## NiAs-type NbS [P63/mmc], biaxial ε∥ = -3%, (10-10) plane
PBEsol results
lowest optical phonon at the zone centre (negative if imaginary): 161.3 cm⁻¹

## PdSe3Te3Ti2 [R3]
LDA results
remark: doubtful: it includes the strain energy of another functional's geometry
energy of formation: -0.68 eV/atom

## Al2CO [R-3m], at 12 GPa
r2SCAN results
volume: 9.4 Å³/atom

## Ga4AlSb5 [Imm2]
PET-OMat-S (machine-learned potential) results
volume: 30.1 Å³/atom

## Cl6InK2Sc [R-3]
r2SCAN+rVV10 results
volume: 29.7 Å³/atom

## Na2BeGeS4 [I-4]
HLE17 results
calculated band gap: 3.34 eV

## MgLi2SnSSe3 [Cm]
BEEF-vdW results
mean electron mass: 0.28 m_e

## As2BaHfRu [I-4m2]
r2SCAN results
calculated band gap: 0.00 eV

## Zn7S6Te [Imm2]
r2SCAN+D3(BJ)-ATM results
mean electron mass: 0.18 m_e

## HfTiSe2Te2 [P-3m1]
r2SCAN+rVV10 results
density of states within about 0.2 eV of the Fermi level: 0.417 states/eV per atom

## AuIn2Pt [P-3m1]
HSE06 results
calculated band gap: 0.00 eV

## AgInAt4 [I-4]
PET-MAD-S 1.6 (machine-learned potential) results
elastic constant C44: 8.11 GPa
Poisson's ratio (Hill average): 0.312
longitudinal speed of sound in a polycrystal: 1.504 km/s
transverse speed of sound in a polycrystal: 0.787 km/s
elastic Debye temperature: 75.08 K